Calculated properties

| compound | space group | theory | shortest H–O distance [Å] | shortest C–H distance [Å] | shortest C–N distance [Å] | shortest C–O distance [Å] | minimum C–C interatomic distance [Å] | shortest H–I distance [Å] |
|---|---|---|---|---|---|---|---|---|
| C₁₆H₂₀INO₂ | P1̄, triclinic | r2SCAN+rVV10 | 0.97 | 1.08 | 1.35 | 1.35 | 1.36 | 2.70 |